DFT results

Task: estimate the GW (G0W0 from PBE) result for AuCu3OS (R3m).
Answer: computed energy gap 1.76 eV